Computed values

carbon dioxide (CO2) [P42/mnm], at a pressure of 2 GPa by PBEsol+D3(BJ) (remark: doubtful) -> hole mass (harmonic mean over directions) 2.461 m_e
Hg5Se4Te [R3m], +3% biaxial strain in the (0001) plane by r2SCAN -> volume 31.9 Å³/atom
barium gallate (BaGa2O4) [Pnma] by MN12-SX -> calculated smallest direct gap 3.932 eV
Ti3Co2PdSi3 [Amm2] by MS2 -> density of states within about 0.2 eV of the Fermi level 0.706 states/eV per atom
CaAgTeF [P4/nmm], +1% axial strain along [001] at fixed cross-section by AM05 -> electron effective mass 0.20 m_e
TaPtNi2 [P4/mmm] by BLYP -> density of states within about 0.2 eV of the Fermi level 1.443 states/eV per atom, mean Fermi velocity 1.743 10⁵ m/s
TiCo4Ir [F-43m] by mBEEF (remark: doubtful) -> volume 11.9 Å³/atom
CuFe4AlTe8 [P-42m] by PBEsol (remark: not the ground state) -> formation energy 0.17 eV/atom